First-principles data

formula  system  functional  remark  net energy change after the O impact: relaxed slab with the O plus whatever left it at rest, minus pristine slab plus free O [eV]
bare Cu(111)  one impact of a neutral 5 eV O atom, incident along the normal, on a line that passes 0.71 Å from Cu at the top and 1.90 Å from Cu at the top, slab at 0 K  PBEsol on r²SCAN geometries  not checked against measurements; one trajectory, not a mean  -4.88